- cubic GdAgCu₄ intermetallic in F4̄3m, Hᵢ⁰ defect, supercell size: 24 atoms, reference: pure elements: HSE06 hybrid DFT (remark: doubtful: it includes the strain energy of another functional's geometry) E_f 0.30 eV
- Sr2In3Bi2 in C2/m, (100) surface, 11.2 Å film: MS1 near-Fermi-level density of states (DOS, window half-width ≈ 0.2 eV) 0.451 states/eV per atom